DFT results

formula & symmetry & theory & bulk elastic modulus [GPa] & lab value \\
\hline
NiMn₃Y₂ & R3̄m, No. 166 & r2SCAN meta-GGA & 66 & - \\
HfTi2O & Cmmm & r2SCAN meta-GGA & 161 & - \\
TaNiB & Cmcm & r2SCAN meta-GGA & 273 & - \\
AlRu₃Cr₂ & P3̄m1, No. 164 & r2SCAN meta-GGA & 226 & - \\
Be₂BCN & Pmmn, No. 59 & r2SCAN meta-GGA & 189 & - \\
silver antimonate & C2/m, No. 12 & r2SCAN meta-GGA & 99 & - \\
BiCsTe₂ & R3̄m, No. 166 & r2SCAN+rVV10 & 29 & - \\
Cu₄Y₃LuGe₂Si₂ & Cmcm, No. 63 & r2SCAN+rVV10 & 103 & - \\
Ga₂ZnNi₆V₃ & P3̄m1, No. 164 & r2SCAN meta-GGA & 196 & - \\
FeO & I41/acd & r2SCAN+U & 102 & FeO (wüstite, Fm-3m): bulk modulus = 154 GPa (isothermal, high-pressure XRD) \\
SnPbCa₂TeSe₃ & Pmmm, No. 47 & r2SCAN meta-GGA & 49 & - \\
SrFe4O7 & P-31c & r2SCAN+U & 129 & - \\
AlZnCo₂ & Fm3̄m, No. 225 & GGA-PBEsol & 192 & - \\
Ti₆C₂N & P4₂/mnm, No. 136 & r2SCAN meta-GGA & 202 & - \\
Ni₃HgO₄ & P6₃/mmc, No. 194 & r2SCAN+U & 171 & - \\
PdGe2 & Pnnm & r2SCAN meta-GGA & 113 & - \\
BeZnGe2As4 & I-42m & r2SCAN meta-GGA & 74 & - \\
WTaO₅ & Pba2, No. 32 & r2SCAN+U & 197 & - \\
manganese thiochromite & C2/m, No. 12 & r2SCAN meta-GGA & 71 & - \\
ReZr₂B₃ & Cmcm, No. 63 & r2SCAN meta-GGA & 248 & - \\
Pd₃NiFe₄ & I4/mmm, No. 139 & r2SCAN meta-GGA & 180 & - \\
Nb₄K₂O₁₁ & P1, No. 1 & r2SCAN meta-GGA & 134 & - \\
Mn2O3 & Pbcn & r2SCAN+U & 167 & Mn2O3 (phase not stated): bulk modulus = 169.1 GPa \\
half-Heusler MnNiSb & F-43m & r2SCAN meta-GGA & 111 & - \\